Simulation summary

compound	space group	functional	B0 [GPa]	expt.
V3Ga2N	P4_132	r²SCAN	215	-
BiAl(BO3)2	C2	r²SCAN	29	-
V3W	Cmmm	r²SCAN	223	-
PbInO2	R-3m	r²SCAN	116	-
YRh4Ge6	I-42m	r²SCAN	147	-
NiAuBi2	P-3m1	r²SCAN	89	-
SiO2 (silica)	I-42d	r²SCAN	26	SiO2 (amorphous): bulk modulus 38 GPa (293 K)
Ca2HgZnSe4	I-42m	r²SCAN	43	-
Ba5O4	I4/m	r²SCAN	50	-
Na6Ge2Se7	C2/c	r2SCAN+rVV10	24	-
InF3	C2/m	r²SCAN	28	-
TiCoPt2	P4/mmm	r²SCAN	228	-
CsBi2Br7	P-1	r2SCAN+rVV10	16	-
NaCdGe	P21/c	r²SCAN	35	-
In36TcTe17Se18	P3m1	r2SCAN+rVV10	28	-
Ba2YInSe5	Cmc2_1	r2SCAN+rVV10	40	-
Ca3NiTi8F40	P1	PBEsol	23	-
Ti4SnN3	P6_3/mmc	r²SCAN	207	-
La3MgBi5	P6_3/mcm	r2SCAN+rVV10	56	-
Mg2WMoO6	P1	r2SCAN+U	184	-
Sc2BiTe	Pbcm	r²SCAN	64	-
Ba(VO)2(AsO4)2	P2_1/c	r2SCAN+U	59	-
ScNbSi	Pnma	r²SCAN	124	-
ZnAlON	Pmc2_1	r2SCAN+rVV10	175	-